| Formula | Space group | Case | Functional | Result |
|---|---|---|---|---|
| Ti4GeN2 | Cmcm, no. 63 | (0 0 1) facet, sites: 1 | RPA, on RPBE's structures | hydrogen adsorption energy in the random phase approximation -1.28 eV |
| ZrPd5Si | P4/mmm, no. 123 | (0 0 1) facet | RPA, on RPBE's structures | hydrogen adsorption energy in the random phase approximation -0.37 eV; RPA adsorption energy of CO -0.40 eV; E_ads(H) − E_ads(CO) (RPA) 0.03 eV |